Formula, Symmetry, Method, Remark, "Energy of mixing ΔE_mix (reference states: Ba3Sc2S6 and Sr3Sc2S6, both in space group Fmmm) [meV/atom]"
Ba2SrSc2S6, I4mm, PET-MAD-S 1.6 (machine-learned potential), doubtful: the cell and its end members may not have kept one structure, 13.11